Calculated properties

According to LAK on r2SCAN geometries, an O atom (neighbours Zn at 1.92 Å (which has 4 O), Zn at 2.06 Å (4 O), In at 2.13 Å (5 O), In at 2.37 Å (6 O); 2.03 Å from the defect) at an O vacancy (charge +2; the missing O was bonded to 1 In and 3 Zn; nearest metals Zn at 2.2 Å, In at 2.2 Å, Zn at 2.3 Å, Zn at 2.3 Å and In at 2.8 Å) in amorphous InGaZnO_x (In/Ga/Zn molar ratio 5/1/3) (remark: such values missed their lab check; a learned potential made the glass) has a quadrupole coupling C_Q of ¹⁷O of 2.04 MHz and a field-gradient asymmetry η of 0.22.